First-principles data

Within r2SCAN+rVV10, a free-standing (100) slab of polar orthorhombic (Pca21) HfO2 with 6 cation layers (beryllium substituted for hafnium in the second cation layer, 1 Be and 1 oxygen vacancy per 51 Å² (1×2) cell, bare surfaces, polar axis along c) (remark: not checked against measurements; the k-mesh can miss a band edge) is found to have an E_vac − E_VBM at the surface closest to the dopants of 7.87 eV, an ionisation energy of the far face of 7.67 eV, a depth of the conduction band minimum below the vacuum level of the face near the dopants of 3.56 eV, a χ (surface far from the dopants) of 3.37 eV and a theoretical band-gap energy (counting any surface states) of 4.30 eV.
Within r²SCAN, the F_O–Si_La complex in hexagonal lanthana (P-3m1) (charge +2, at a 6-fold site of O, Cs symmetry, atom: the defect's Si, with 4 O as neighbours) is found to have a highest local vibrational mode (LVM) frequency with only this atom allowed to move of 647 cm⁻¹, an Einstein wavenumber along the intermediate principal axis (all other atoms fixed) of 644 cm⁻¹ and a lowest principal Einstein frequency of the atom with the rest of the lattice held fixed of 574 cm⁻¹.
Within RPBE//rev-vdW-DF2, atomic H adsorbed on Rh(211) precovered with 1.7 (MeCp) per nm² (1.78 nm² cell) (remark: the same calculation in rev-vdW-DF2 missed its lab check on clean surfaces; the layer has a lower arrangement that the search missed) is found to have an E_f [reference species: H2(g)] of -0.51 eV.
the gas-phase dissociation SeCl(OtBu) → SeCl + OtBu was studied in B2GP-PLYP-D3(BJ)//ωB97X-D3(BJ) (remark: not checked against measurements), where its bond dissociation energy at 0 K equals 2.45 eV.
Hf(HI)NI2* → HfNI2* + HI* on Hf/N-terminated HfN(100) was studied in rev-vdW-DF2 (remark: this method missed its lab check; freeing the products takes more than this barrier; a reactant or product has no intact minimum), where its transition-state energy relative to the adsorbed reactant equals 0.19 eV.
The reaction B-N-H* + AlCl3 → B-N-AlCl2* + HCl (next cycle's ligand exchange; following N-H* + BCl3 → N-BCl2* + HCl and then N-BCl2* + NH3 → N-BCl(NH2)* + HCl and then N-BCl(NH2)* + NH3 → N-B(NH2)2* + HCl; the grafted B is bonded to one NH of the surface) on β-Si3N4(0001) functionalized with 6.0 NH2 and 6.0 NH per square nanometer (1.50 nm² supercell) was studied in rev-vdW-DF2//r2SCAN+rVV10 (remark: not checked against measurements), where its initial-state adsorption energy ΔE_ads (negative if energetically favourable) equals -2.05 eV, its energy of reaction ΔE_r (reactants and products both separated) equals -0.88 eV, its energy of reaction with all products still adsorbed, relative to the isolated reactants equals -1.32 eV and its E_des of the gas-phase product equals 0.44 eV.
α-quartz SiO2(10-10) with 7.6 vicinal silanols per nm², after adsorbing 1.5 HCl per nm² (1.31 nm² surface cell) was studied in rev-vdW-DF2//r2SCAN+rVV10, where its vacuum level shift relative to the unmodified surface, referenced to the electrostatic potential deep in the slab equals 0.04 eV.
The reaction As-Se + HF → As-F + H-Se of one molecule with one As-Se bond in amorphous As2Se3 (at one 2.4 Å bond picked as typical, with the attacked As bonded to 3 Se, and the leaving Se to 2 As at an angle of 100° to the bond, at the transition state) was studied in r2SCAN+rVV10 (remark: a learned potential made the glass; the highest of 2 saddles), where its imaginary vibrational frequency with the remaining glass atoms frozen equals 87 cm⁻¹, its distance between the attacked As and the leaving Se equals 3.23 Å, its r(As_attacked–F_molecule) equals 1.82 Å, its distance d(F–H) between the molecule's F and the H being transferred equals 2.27 Å and its r(leaving Se···transferred H) equals 1.48 Å.
Within rev-vdW-DF2, H* on Co/Si-terminated CoSi(100) bearing 17.9 H* per nm² (surface cell area 1.17 nm²) is found to have a closest H(ads)–Co(surf) contact of 1.55 Å and a closest H(ads)–Si(surf) contact of 1.82 Å.
Within harmonic transition-state theory on r2SCAN+rVV10//rev-vdW-DF2, the reaction Al(C2H5)Cl2* → AlCl2* + C2H5* on Al-terminated D023-ZrAl3(110) (remark: the same calculation in rev-vdW-DF2 missed its lab check on barriers; no saddle was found on the path) is found to have a log10(k_f/s⁻¹) at 200 °C of 9.8, a log10(k_f/s⁻¹) at 300 °C of 10.4, a log10(k_f/s⁻¹) at 400 °C of 10.9, a common logarithm of the rate constant of the back reaction in s⁻¹ per site, at 300 °C and unit coverages of 12.8 and a log10 of the reaction probability per incident gas molecule at 300 °C of 0.0.
Within r2SCAN ΔSCF, an O atom (neighbours In at 2.08 Å (which has 5 O), In at 2.21 Å (5 O), Zn at 2.22 Å (6 O), In at 2.40 Å (5 O)) in amorphous 5:1:6 indium-gallium-zinc oxide (no defects, quench #7) (remark: not checked against measurements; a learned potential made the glass) is found to have a XPS chemical shift ΔE_b of the O 1s level relative to its mean in the defect-free film of -0.18 eV.
Within r2SCAN+rVV10, antipolar orthorhombic (Pbca) Hf0.5Zr0.5O2 with Ba on 6.25% of the cation sites and compensating vacancies on 3.12% of the O sites (clamped to the polar phase's (111) plane at 0% biaxial strain, in its own lowest orientation, one quasi-random Hf15Zr15Ba2O62 cell) is found to have an effective coordination number of oxygen of 3.2 and a mean interatomic distance from O to its bonded neighbors of 2.135 Å.
Within binary-encounter-Bethe (BEB) theory on G0W0 levels//ωB97X-D3(BJ), gaseous NbH4 (name: niobium tetrahydride) (remark: not checked against measurements) is found to have an electron-impact ionisation rate coefficient for Maxwellian electrons at kT = 2 eV of 3.3e-16 m³/s, an electron-impact ionisation rate coefficient for Maxwellian electrons at kT = 3 eV of 2.5e-15 m³/s, an electron-impact ionisation rate coefficient for Maxwellian electrons at kT = 5 eV of 1.5e-14 m³/s and an electron-impact ionisation rate coefficient for Maxwellian electrons at kT = 10 eV of 6.6e-14 m³/s.
Within r²SCAN, interstitial H at the Ga core of the Frank partial of vacancy type in gallium(III) arsenide (GaAs) (F-43m) (Burgers vector b = 1/3⟨111⟩, dislocation line ∥ ⟨110⟩, stacking fault plane (111), most stable core found, defect spacing along the line 16.0 Å) (remark: not checked against measurements; includes the potential of a charged line, which depends on the cell) is found to have a +1/-1 charge-state transition energy at the dislocation core, referenced to the bulk valence band edge of 0.56 eV.
Within optB86b-vdW on r2SCAN geometries, manganese diffusion by exchange with a vacancy in TaTiN2 (I4_1/amd) (ordered alloy, substitutional on the N site, paired with a N vacancy) (remark: not checked against measurements) is found to have a solute–vacancy binding enthalpy at 0 K (positive when the pair is bound) of 0.42 eV.
a single Cr adatom at a triangular-microfacet step edge (B step) on the (111) face of Au was studied in transition-state theory on RPBE with r2SCAN+rVV10's prefactor (remark: the same calculation in r2SCAN+rVV10 missed its lab check on barriers), where its rate constant k(25 °C) per path for terrace hops equals 6.9e+10 s⁻¹.